{"compound": "orthorhombic NbCr3", "space_group": "Immm", "method": "MACE-MPA-0 (machine-learned potential)", "bulk modulus [GPa]": 234}
{"compound": "Be3HgZn2Te6", "space_group": "P3m1", "method": "DFT-PBEsol", "bulk modulus [GPa]": 52}
{"compound": "Ti2Nb3", "space_group": "R-3m", "method": "SevenNet-0 (machine-learned potential)", "bulk modulus [GPa]": 142}
{"compound": "La3YSb2Se2", "space_group": "Pm", "method": "PET-OMat-S (machine-learned potential)", "bulk modulus [GPa]": 61}